* ordered Mg₀.₂₅Cd₀.₂₅Zn₀.₅O (P4̄2m): SevenNet-0 (machine-learned potential) shear modulus (Hill average) 33.86 GPa, Young's modulus (Hill average) 92.57 GPa, elastic constant C11 139.7 GPa, elastic constant C12 105.5 GPa, elastic constant C13 104.6 GPa, elastic constant C33 135.3 GPa
* LiScPb₂O₆ (R3): MACE-MPA-0 (machine-learned potential) shear modulus (Hill average) 51.55 GPa, Young's modulus (Hill average) 129.6 GPa, elastic constant C11 164.7 GPa, elastic constant C12 62.62 GPa, elastic constant C13 47.95 GPa, elastic constant C33 156.1 GPa
* Dy₂CuAu (Fm3̄m): PET-OMat-S (machine-learned potential) shear modulus (Hill average) 27.75 GPa, Young's modulus (Hill average) 74.32 GPa, elastic constant C11 106.7 GPa, elastic constant C12 62.14 GPa, elastic constant C44 32.14 GPa, Poisson's ratio (Hill average) 0.339
* Ga2SnSi3O11 (P1): SevenNet-l3i5+D3(BJ) (machine-learned potential) shear modulus (Hill average) 27.57 GPa, Young's modulus (Hill average) 69.23 GPa, Poisson's ratio (Hill average) 0.256
* Y₂NBi (P4/nmm): MACE-MPA-0 (machine-learned potential) shear modulus (Hill average) 32.45 GPa, Young's modulus (Hill average) 85.44 GPa, elastic constant C11 126.0 GPa, elastic constant C12 103.7 GPa, elastic constant C13 27.03 GPa, elastic constant C33 140.7 GPa
* BaHN (Pnma): DFT (PBEsol) shear modulus (Hill average) 16.29 GPa, Young's modulus (Hill average) 40.48 GPa, Poisson's ratio (Hill average) 0.243, longitudinal speed of sound in a polycrystal 3.119 km/s, transverse speed of sound in a polycrystal 1.818 km/s
* Pt₂Cu₅Ni (I4/mmm): EAM (force field) shear modulus (Hill average) 55.79 GPa, Young's modulus (Hill average) 151.1 GPa, highest zone-centre vibration of the computed cell 283.4 cm⁻¹, energy of mixing from PtNi3 and PtCu3 in the Pm-3m structure 2.342 meV/atom, Poisson's ratio (Hill average) 0.354, longitudinal speed of sound in a polycrystal 4.268 km/s
* CdAl₂SeTe₃ (P1): r2SCAN meta-GGA shear modulus (Hill average) 18.13 GPa, Young's modulus (Hill average) 45.75 GPa, Poisson's ratio (Hill average) 0.262, longitudinal speed of sound in a polycrystal 3.437 km/s, transverse speed of sound in a polycrystal 1.952 km/s